{"formula": "elemental silicon", "sg": "Fd-3m", "case": "Ti_i at the 30° Shockley partial, Burgers vector 1/6⟨112⟩, line along ⟨110⟩, glide plane (111), core structure: glide set, with its core atoms paired along the line, one defect per 15.4 Å of line", "xc": "HSE06 on r²SCAN geometries", "remark": "not checked against measurements", "most stable charge state (at the core, Fermi level at mid-gap) [e]": 1, "most stable charge state (in the bulk, Fermi level at mid-gap) [e]": 1, "transition level above the bulk valence band (+2/+1, at the core) [eV]": 0.27, "transition level above the bulk valence band (+1/0, at the core) [eV]": 0.99, "transition level above the bulk valence band (+2/+1, in the bulk) [eV]": 0.14, "transition level above the bulk valence band (+1/0, in the bulk) [eV]": 1.07}